Q: What does vdW-DF2 give for AsF5ORb2 in No. 107?
A: The modulus of rigidity (Hill average) is 7.66 GPa, the Young's modulus E in the Hill approximation is 20.50 GPa, the C11 is 32.60 GPa, the C12 is 15.07 GPa and the C13 is 16.67 GPa.

Task: estimate the PBEsol result for C2KO2 in No. 12.
Answer: modulus of rigidity (Hill average) 5.35 GPa, Young's modulus E in the Hill approximation 14.44 GPa, Poisson's ratio (Hill) 0.350, polycrystalline longitudinal sound velocity 3.441 km s⁻¹ and transverse sound velocity v_t of the polycrystalline aggregate 1.653 km s⁻¹

Q: What does PBEsol give for Cu2KNaSeTe in No. 12?
A: The modulus of rigidity (Hill average) is 22.02 GPa, the Young's modulus E in the Hill approximation is 55.27 GPa, the maximum zone-centre vibrational frequency of the computational cell is 217.1 cm⁻¹, the excess enthalpy over a mechanical mixture of P-3m1 KNaCu2Te2 and P-3m1 KNaCu2Se2 is 9.049 meV atom⁻¹, the Poisson's ratio (Hill) is 0.255 and the polycrystalline longitudinal sound velocity is 3.795 km s⁻¹.

Q: What does MACE-MPA-0 (machine-learned potential) give for DySc4 intermetallic in No. 139?
A: The modulus of rigidity (Hill average) is 25.87 GPa, the Young's modulus E in the Hill approximation is 65.94 GPa, the C11 is 87.64 GPa, the C12 is 16.93 GPa, the C13 is 41.25 GPa and the C33 is 63.90 GPa.

Q: What does MACE-MPA-0 (machine-learned potential) give for lutetium tantalum sulfide (LuTaS4) in No. 13?
A: The modulus of rigidity (Hill average) is 17.15 GPa, the Young's modulus E in the Hill approximation is 47.52 GPa, the Poisson's ratio (Hill) is 0.385, the polycrystalline longitudinal sound velocity is 3.820 km s⁻¹, the transverse sound velocity v_t of the polycrystalline aggregate is 1.651 km s⁻¹ and the elastic Debye temperature θ_D is 200.3 K.

Q: What does GFN1-xTB (tight binding) give for AsGa4P2Sb in No. 111?
A: The modulus of rigidity (Hill average) is 27.93 GPa, the Young's modulus E in the Hill approximation is 73.05 GPa, the C11 is 90.24 GPa, the C12 is 52.31 GPa, the C13 is 48.40 GPa and the C33 is 91.80 GPa.

Q: What does PET-OMat-S+D3(BJ) (machine-learned potential) give for Al2As3Ga4Sb3 in No. 156?
A: The modulus of rigidity (Hill average) is 32.30 GPa, the Young's modulus E in the Hill approximation is 81.86 GPa, the C11 is 107.6 GPa, the C12 is 36.92 GPa, the C13 is 30.45 GPa and the C33 is 116.4 GPa.

Q: What does PBEsol give for BaAu2GeSe4 in I222?
A: The modulus of rigidity (Hill average) is 8.77 GPa, the Young's modulus E in the Hill approximation is 24.14 GPa, the Poisson's ratio (Hill) is 0.376, the polycrystalline longitudinal sound velocity is 2.497 km s⁻¹, the transverse sound velocity v_t of the polycrystalline aggregate is 1.111 km s⁻¹ and the elastic Debye temperature θ_D is 124.6 K.

Task: estimate the PET-MAD-S 1.6 (machine-learned potential) result for Al3AsPSb in No. 156.
Answer: modulus of rigidity (Hill average) 36.96 GPa, Young's modulus E in the Hill approximation 93.17 GPa, C11 117.3 GPa, C12 40.20 GPa, C13 33.11 GPa and C33 135.8 GPa

Task: estimate the PET-OMAD-S (machine-learned potential) result for AlOS3W in No. 2.
Answer: modulus of rigidity (Hill average) 47.32 GPa, Young's modulus E in the Hill approximation 111.5 GPa, maximum zone-centre vibrational frequency of the computational cell 698.5 cm⁻¹, Poisson's ratio (Hill) 0.178, polycrystalline longitudinal sound velocity 4.849 km s⁻¹ and transverse sound velocity v_t of the polycrystalline aggregate 3.035 km s⁻¹

Task: estimate the PET-OMAD-S (machine-learned potential) result for ordered BeS0.5Se0.5 in No. 122.
Answer: modulus of rigidity (Hill average) 56.87 GPa, Young's modulus E in the Hill approximation 139.1 GPa, C11 137.6 GPa, C12 56.47 GPa, C13 57.14 GPa and C33 137.5 GPa

Task: estimate the PET-MAD-S 1.6 (machine-learned potential) result for zirconium titanium silicide (ZrTiSi) in No. 46.
Answer: modulus of rigidity (Hill average) 77.77 GPa, Young's modulus E in the Hill approximation 190.3 GPa, Poisson's ratio (Hill) 0.223, polycrystalline longitudinal sound velocity 6.453 km s⁻¹, transverse sound velocity v_t of the polycrystalline aggregate 3.851 km s⁻¹ and elastic Debye temperature θ_D 487.4 K

Q: What does Stillinger-Weber (force field) give for Cd5SSe3Te in No. 44?
A: The modulus of rigidity (Hill average) is 29.06 GPa, the Young's modulus E in the Hill approximation is 73.40 GPa, the Poisson's ratio (Hill) is 0.263, the polycrystalline longitudinal sound velocity is 4.004 km s⁻¹, the transverse sound velocity v_t of the polycrystalline aggregate is 2.271 km s⁻¹ and the elastic Debye temperature θ_D is 246.8 K.

Task: estimate the MACE-MPA-0 (machine-learned potential) result for TiHfCN in P4mm.
Answer: modulus of rigidity (Hill average) 174.7 GPa, Young's modulus E in the Hill approximation 430.5 GPa, C11 513.2 GPa, C12 178.9 GPa, C13 130.1 GPa and C33 509.8 GPa

Q: What does PET-OMAD-S (machine-learned potential) give for BaCaZn2Pb2 in P-3m1?
A: The modulus of rigidity (Hill average) is 22.50 GPa, the Young's modulus E in the Hill approximation is 55.34 GPa, the C11 is 82.64 GPa, the C12 is 21.46 GPa, the C13 is 22.64 GPa and the C33 is 34.73 GPa.

Task: estimate the PET-OMat-S (machine-learned potential) result for Pb6S3SeTe2 in No. 12.
Answer: modulus of rigidity (Hill average) 21.80 GPa, Young's modulus E in the Hill approximation 56.51 GPa, Poisson's ratio (Hill) 0.296, polycrystalline longitudinal sound velocity 3.133 km s⁻¹, transverse sound velocity v_t of the polycrystalline aggregate 1.685 km s⁻¹ and elastic Debye temperature θ_D 179.9 K